[HSE06] MgTiPtIr (space group F-43m, cubic): volume = 15.0 Å³/atom
[PBEsol+D3(BJ)] AgLiHgSiTe4 (space group I-4, tetragonal): calculated band gap = 0.62 eV
[r2SCAN] Pd5Ag3 (space group Cmmm, orthorhombic), -0.8% strain applied along the [010] axis: longest distance from Ag to its first shell of neighbours = 2.841 Å, mean transverse strain = 0.338 %
[SevenNet-l3i5 (machine-learned potential)] L12 TiPd3 (remark: without LO-TO splitting): highest zone-center phonon = 213 cm-1
[HSE06] PdSnSb2 (space group Cmmm, orthorhombic): bulk modulus = 71 GPa
[PBEsol] aluminum phosphide (space group Cmc21, orthorhombic): volume = 20.4 Å³/atom
[HSE06] Sn2PbSi (space group C2/m, monoclinic): density of states within about 0.4 eV of the Fermi level = 0.131 states/eV per atom
[LDA] AgBS2 (space group I-42d, tetragonal) (remark: doubtful: it includes the strain energy of another functional's geometry): formation energy = -0.34 eV/atom
[HISS+SOC] rocksalt hafnium nitride (space group Fm-3m, cubic), +2.4% strain applied along the [111] axis: density of states within about 0.2 eV of the Fermi level = 0.243 states/eV per atom, mean Fermi velocity = 12.86 10⁵ m/s, energy relative to the unstrained cell = 6.614 meV/atom, uniaxial stress, positive in tension = 7.990 GPa
[PBEsol] K2LaYTe4 (space group P2/m, monoclinic): formation energy = -1.42 eV/atom
[PET-MAD-S 1.6 (machine-learned potential)] Ba2P (space group I4/mmm, tetragonal): bulk modulus = 33 GPa
[HSE06] Pt2B (space group P63/mmc): calculated band gap = 0.00 eV
[TPSS] RuAu3 (space group Cmmm, orthorhombic): formation energy = 0.32 eV/atom
[r2SCAN] ordered Ga0.2Al0.8N (space group R3m, rhombohedral): volume = 10.6 Å³/atom
[PBEsol] PdPt2Al3 (space group P4/mmm, tetragonal): density of states within about 0.2 eV of the Fermi level = 0.312 states/eV per atom, shear modulus (Hill average) = 49.01 GPa, Young's modulus (Hill average) = 135.4 GPa, elastic constant C11 = 214.2 GPa, elastic constant C12 = 179.2 GPa, elastic constant C13 = 176.5 GPa
[HSE06] Ni3In2Se2 (space group R-3m), -2.25% biaxial strain in the (11-20) plane: volume = 16.8 Å³/atom
[PBEsol] ordered Sc0.25In0.25Al0.5N (space group C2/m, monoclinic), +1.6% equibiaxial strain in (100) (remark: without LO-TO splitting): highest zone-center phonon = 630 cm-1
[HSE06] MgScCu4 (space group F-43m, cubic), -1% strain applied along the [111] axis: density of states within about 0.2 eV of the Fermi level = 0.422 states/eV per atom, energy relative to the unstrained cell = 0.737 meV/atom, uniaxial stress, positive in tension = -1.613 GPa
[PBEsol] CaLaIn4 (space group Imm2, orthorhombic), -3% strain applied along the [100] axis: density of states within about 0.2 eV of the Fermi level = 0.540 states/eV per atom, energy relative to the unstrained cell = 5.173 meV/atom, uniaxial stress, positive in tension = -2.069 GPa
[mTASK] WFe3Si2 (space group P4/mmm, tetragonal), -0.75% strain applied along the [100] axis: calculated band gap = 0.00 eV
[MS1] WTaAl2 (space group Cmmm, orthorhombic): density of states within about 0.2 eV of the Fermi level = 0.592 states/eV per atom, mean Fermi velocity = 5.443 10⁵ m/s
[TM] Cd4Zn2Se2Te3S (space group P1, triclinic), (100) biaxial strain, ε∥ = +2%, ε⊥ = 0: calculated band gap = 0.86 eV
[r2SCAN] Ag2In (space group Cmcm): volume = 18.9 Å³/atom
[r2SCAN] Cu3Al (space group Pmm2, orthorhombic): volume = 12.1 Å³/atom
[MACE-MPA-0 (machine-learned potential)] Sr2TlInCl6 (space group R3): bulk modulus = 18 GPa
[PBEsol] Ca2Ga3 (space group Immm): lowest optical phonon at the zone centre (negative if imaginary) = 32.66 cm⁻¹
[MACE-MPA-0 (machine-learned potential)] Ba2Bi2O2Te3 (space group C2/m, monoclinic): volume = 31.5 Å³/atom
[r2SCAN] WAl5 (space group R-3c, rhombohedral): resistivity at 300 K = 19.0 μΩ cm
[r2SCAN+D3(BJ)] HfSe3 (space group P21/m), +2.25% shear strain between [100] and [010] (remark: without LO-TO splitting): highest zone-center phonon = 294 cm-1 [observed: unstrained HfSe3 (type B, P21/m): highest zone-centre phonon 296 cm⁻¹ (Ag diatomic stretching mode, Raman scattering)]
[HISS] Co3Si (space group P63/mmc, hexagonal), +2.4% strain applied along the [0001] axis (remark: without LO-TO splitting): highest zone-center phonon = 381 cm-1
[TM] cubic dicalcium stannide, +1% strain applied along the [001] axis: energy relative to the unstrained cell = 0.587 meV/atom, uniaxial stress, positive in tension = 0.636 GPa
[HSE06] Na5Ge2 (space group R-3m, rhombohedral): lowest optical phonon at the zone centre (negative if imaginary) = 54.72 cm⁻¹